## YPtAl (space group P-62m), cell parameters taken from YPtIn
DFT (r2SCAN) results
DOS near EF (about ±0.2 eV): 0.706 states/eV per atom

## ordered Sn0.5Ge0.5 (space group I2_12_12_1), -2.4% isotropic strain within the (001) plane
DFT (PBEsol) results
DOS near EF (about ±0.2 eV): 0.057 states/eV per atom
strain-induced change in total energy: 9.531 meV/atom
half-trace of the in-plane stress tensor (compression negative): -2.224 GPa